Calculated properties

Within PBE0@PBE, orthorhombic SnSiO₄ (Cmmm) is found to have a computed width of the largest electronic gap close to E_F of 4.769 eV and a computed HOMO-LUMO gap of 4.769 eV.

A sheet of 4H-SnS2 (P63mc) (4 layers) was studied in r2SCAN+rVV10, where its electron affinity χ equals 5.39 eV. Experiment gives SnS2 (P-3m1) an electron affinity of 4.2 eV.

Pt2LiAg3H4 (C2) was studied in SCAN (remark: doubtful: it includes the strain energy of another functional's geometry), where its ΔH_mix relative to PtAg₂H₂ (Immm) and PtLi₂H₂ (Immm) equals 11.57 meV atom⁻¹.

Co substituting for Ru (site 3 of 5) in MoRu4 (P-6m2) (12.5% Co) was studied in revPBE, where its near-Fermi-level density of states (DOS, window half-width ≈ 0.4 eV) equals 0.974 states/eV per atom, its spin polarization near the Fermi level equals -3.23 % and its largest atomic spin magnetic moment equals 1.370 Bohr magnetons.

Within SevenNet-l3i5 (machine-learned potential), orthorhombic HgZnO₂(110) surface (Cmmm) (18.3 Å film) is found to have a surface energy of 0.21 J m⁻².

monoclinic Ge₂SiN₄ (Cc) was studied in mBJ, where its computed width of the largest electronic gap close to E_F equals 3.504 eV and its computed HOMO-LUMO gap equals 3.504 eV.

A neutral Ga-on-Sc antisite in orthorhombic ScTaPt₂Ga₂ (Pmc2₁) (24-atom cell, from the pure elements) was studied in GGA-PBEsol, where its defect formation energy equals 2.46 eV.

A neutral vacancy in cubic carbon (C) (Fd-3m) (54-atom cell, from the pure elements) was studied in SevenNet-l3i5 (machine-learned potential), where its defect formation energy equals 5.46 eV. In experiments on C (graphite, P63/mmc), the vacancy formation energy is 7 eV (experimental estimate).